orthorhombic Ac₃AsNSb [Pnma] by r²SCAN+rVV10 → ρ 7.75 g cm⁻³, energy above the convex hull of competing phases 43 meV atom⁻¹, crystal binding energy relative to isolated atoms 5.24 eV per atom
monoclinic C₃Te₂Tm₆ [C2/m] by r²SCAN+rVV10 → ρ 8.98 g cm⁻³, energy above the convex hull of competing phases 5 meV atom⁻¹, D(E_F) 0.30 per eV per atom
monoclinic NaNiO₆Si₂ [C2/c] by r2SCAN → ρ 3.78 g cm⁻³, energy above the convex hull of competing phases 46 meV atom⁻¹, crystal binding energy relative to isolated atoms 5.57 eV per atom
orthorhombic Cs₂Ge₄NiPt₃ [C222] by r2SCAN → ρ 7.91 g cm⁻³, crystal binding energy relative to isolated atoms 4.28 eV per atom, D(E_F) 0.376 per eV per atom
orthorhombic Bi₂Cu₃O₃Se₃Y [Pmmn] by r2SCAN → ρ 8.02 g cm⁻³, energy above the convex hull of competing phases 55 meV atom⁻¹, crystal binding energy relative to isolated atoms 4.25 eV per atom
half-Heusler PtSnZr by vdW-DF3-opt2 → ρ 10.41 g cm⁻³, energy above the convex hull of competing phases -180 meV atom⁻¹
Ni2VSb [Cmcm] by r2SCAN → ρ 7.48 g cm⁻³, energy above the convex hull of competing phases 142 meV atom⁻¹, crystal binding energy relative to isolated atoms 4.24 eV per atom, D(E_F) 0.69 per eV per atom
hexagonal Hf₅N₃Si [P6₃mc] by r2SCAN → ρ 12.47 g cm⁻³, crystal binding energy relative to isolated atoms 7.06 eV per atom, D(E_F) 0.223 per eV per atom
monoclinic AuO₃Ta [C2/m] by r2SCAN → ρ 9.51 g cm⁻³, energy above the convex hull of competing phases 83 meV atom⁻¹, crystal binding energy relative to isolated atoms 6.08 eV per atom
tetragonal Ba₅CsKNb₈O₂₆ [P4/mmm] by r2SCAN → ρ 5.14 g cm⁻³, energy above the convex hull of competing phases 35 meV atom⁻¹, crystal binding energy relative to isolated atoms 6.38 eV per atom
trigonal CsN₄O₂Pa₃ [P3̄m1] by r²SCAN+rVV10 → ρ 9.63 g cm⁻³, energy above the convex hull of competing phases 15 meV atom⁻¹, crystal binding energy relative to isolated atoms 7.00 eV per atom
rhombohedral Ca₄HfS₁₂Zr₃ [R3] by r2SCAN → ρ 3.47 g cm⁻³, energy above the convex hull of competing phases 34 meV atom⁻¹, crystal binding energy relative to isolated atoms 5.39 eV per atom
tetragonal Cr₆FeMn₅N₁₂ [P4mm] by r2SCAN → ρ 6.21 g cm⁻³, energy above the convex hull of competing phases 24 meV atom⁻¹, crystal binding energy relative to isolated atoms 4.80 eV per atom, D(E_F) 0.18 per eV per atom
triclinic Al₃Fe₁₀Pt₁₇ [P1̄] by r2SCAN → ρ 15.35 g cm⁻³, energy above the convex hull of competing phases 58 meV atom⁻¹, crystal binding energy relative to isolated atoms 5.58 eV per atom, D(E_F) 0.50 per eV per atom
cubic In₂Pd [Fm3̄m] by r2SCAN → ρ 8.54 g cm⁻³, energy above the convex hull of competing phases 9 meV atom⁻¹, crystal binding energy relative to isolated atoms 3.45 eV per atom, D(E_F) 0.37 per eV per atom
monoclinic As₂Ba₂S₆Zn [P2₁] by optB86b-vdW → ρ 3.80 g cm⁻³, energy above the convex hull of competing phases 51 meV atom⁻¹
Ni2TiGe [P63/mmc] by r2SCAN → ρ 7.65 g cm⁻³, energy above the convex hull of competing phases 44 meV atom⁻¹, crystal binding energy relative to isolated atoms 5.01 eV per atom, D(E_F) 0.80 per eV per atom
triclinic B₂₂LiN₂₂ [P1̄] by r²SCAN+rVV10 → ρ 2.33 g cm⁻³, energy above the convex hull of competing phases 46 meV atom⁻¹, crystal binding energy relative to isolated atoms 6.80 eV per atom, D(E_F) 0.06 per eV per atom
tetragonal CuW₂ [I4/mcm] by r2SCAN → ρ 16.59 g cm⁻³, crystal binding energy relative to isolated atoms 6.21 eV per atom, D(E_F) 0.82 per eV per atom
trigonal AgHf₃S₁₆Ti₈ [P3̄m1] by r2SCAN → ρ 4.85 g cm⁻³, energy above the convex hull of competing phases 137 meV atom⁻¹, crystal binding energy relative to isolated atoms 5.32 eV per atom, D(E_F) 0.37 per eV per atom
triclinic As₂H₇Si₂ [P1̄] by r2SCAN → ρ 1.94 g cm⁻³, energy above the convex hull of competing phases 77 meV atom⁻¹, crystal binding energy relative to isolated atoms 2.82 eV per atom
V4Pt2C3 [P-3m1] by r2SCAN → ρ 10.66 g cm⁻³, energy above the convex hull of competing phases 44 meV atom⁻¹, crystal binding energy relative to isolated atoms 6.43 eV per atom, D(E_F) 0.62 per eV per atom
monoclinic SrCaSiO₄ (calcium strontium orthosilicate) [P2₁/c] by r²SCAN+rVV10 → ρ 4.08 g cm⁻³, energy above the convex hull of competing phases 5 meV atom⁻¹, crystal binding energy relative to isolated atoms 6.27 eV per atom [expt.: SrCaSiO4 (α'L, Pna21): density = 3.946 g/cm³ (X-ray density)]
rutile tin dioxide [P4₂/mnm] by r2SCAN → ρ 6.90 g cm⁻³, crystal binding energy relative to isolated atoms 4.85 eV per atom [expt.: density = 6.99 g/cm³, cohesive energy = 4.77 eV per atom (tetragonal, atomization enthalpy at 298 K, thermochemical cycle)]
BaMo3N6 [P-62m] by r2SCAN → ρ 5.72 g cm⁻³, energy above the convex hull of competing phases 292 meV atom⁻¹, crystal binding energy relative to isolated atoms 5.15 eV per atom, D(E_F) 0.69 per eV per atom
LaAgOTe [P4/nmm] by r²SCAN+rVV10 → ρ 7.38 g cm⁻³, energy above the convex hull of competing phases -14 meV atom⁻¹, crystal binding energy relative to isolated atoms 5.32 eV per atom
Li2Ni5H3 [I4/mmm] by r2SCAN → ρ 6.17 g cm⁻³, energy above the convex hull of competing phases 127 meV atom⁻¹, crystal binding energy relative to isolated atoms 3.43 eV per atom, D(E_F) 0.76 per eV per atom
cubic Co (cobalt) [Fm3̄m] by r2SCAN → ρ 9.03 g cm⁻³, energy above the convex hull of competing phases 6 meV atom⁻¹, crystal binding energy relative to isolated atoms 4.73 eV per atom, D(E_F) 0.62 per eV per atom [expt.: density = 8.8 g/cm³ (fcc, 298 K), cohesive energy = 440 kJ/mol (fcc, heat of atomization at 298 K)]
hexagonal Ga₃IrSr₂ [P6̄m2] by r2SCAN → ρ 6.46 g cm⁻³, energy above the convex hull of competing phases 31 meV atom⁻¹, crystal binding energy relative to isolated atoms 3.77 eV per atom, D(E_F) 0.41 per eV per atom
triclinic Mn₇NaO₂₄Y₈ [P1̄] by r²SCAN+U → ρ 5.55 g cm⁻³, D(E_F) 0.03 per eV per atom
tetragonal Pt₃Si [P4/nmm] by PBEsol → ρ 16.75 g cm⁻³, energy above the convex hull of competing phases 7 meV atom⁻¹, D(E_F) 0.38 per eV per atom [expt.: Pt3Si (α, low-temperature, GePt3 type, C2/m): density = 17.56 g/cm³]
monoclinic Cl₂HfI₂ [P2/c] by r²SCAN+rVV10 → ρ 4.86 g cm⁻³, energy above the convex hull of competing phases 6 meV atom⁻¹, crystal binding energy relative to isolated atoms 4.03 eV per atom